{"compound": "the reaction Al(Cp)* → Al* + (Cp)* on Al-terminated RuAl(100)", "method": "rev-vdW-DF2", "remark": "this method missed its lab check; DFT didn't follow the whole path", "Ea from the adsorbed reactant [eV]": 0.29, "apparent activation barrier, referenced to the gas-phase reactant [eV]": -0.60}
{"compound": "the reaction CuO* → Cu* + O* on Cu(111)", "method": "rev-vdW-DF2", "remark": "this method missed its lab check; the saddle has no imaginary mode on a rigid slab", "Ea from the adsorbed reactant [eV]": 0.09}
{"compound": "the reaction Mo(PF2)2(PF3)3* → Mo(PF2)2(PF3)2* + PF3* on Mo(110)", "method": "RPBE//rev-vdW-DF2", "remark": "a bond is so stretched that an adsorbate may be little more than its pieces; the barrier may be too low, as DFT didn't follow the whole path", "Ea from the adsorbed reactant [eV]": 0.20}
{"compound": "reaction Al(CH3CH(CH2)CH3)Cl2* → AlCl2* + CH3CH(CH2)CH3* on Al/Rh-terminated RhAl(110)", "method": "optB88-vdW//rev-vdW-DF2", "remark": "the same calculation in rev-vdW-DF2 missed its lab check; an earlier saddle may be higher", "Ea from the adsorbed reactant [eV]": 0.40, "apparent activation barrier, referenced to the gas-phase reactant [eV]": -1.69}
{"compound": "the reaction ScCp2* → Sc(Cp)* + (Cp)* on Al/Sc-terminated Al3Sc(111)", "method": "rev-vdW-DF2", "remark": "this method missed its lab check", "Ea from the adsorbed reactant [eV]": 0.57}
{"compound": "reaction Ti(CH3CH(CH3)O)* → Ti(CH3C(CH3)O)* + H* on N/Ti-terminated TiN(100)", "method": "RPBE//rev-vdW-DF2", "remark": "the barrier may be too low, as DFT didn't follow the whole path; the top lies below the separated reactants or products", "Ea from the adsorbed reactant [eV]": 0.77}
{"compound": "*AlHCl → *AlCl + *H over Co(0001)", "method": "RPBE//rev-vdW-DF2", "remark": "the saddle is mainly another motion than the bond's breaking", "Ea from the adsorbed reactant [eV]": 0.02}
{"compound": "elementary step N(CH3)3* + * → CH3N(CH2)CH3* + H* on Al3Ta(110) with Al termination", "method": "RPBE//rev-vdW-DF2", "Ea from the adsorbed reactant [eV]": 1.65, "apparent activation barrier, referenced to the gas-phase reactant [eV]": 1.36}